the reaction MoCp2* → Mo(Cp)* + (Cp)* on Si-terminated hexagonal MoSi2(10-11) by rev-vdW-DF2 => dTS(Mo-C), breaking bond 3.27 angstrom, rigid-slab imaginary frequency at the first-order saddle point, given as a positive number 87 cm^-1, q_Bader(ads) at the TS -0.38 e, zero-point vibrational energy correction to the forward reaction barrier -0.02 eV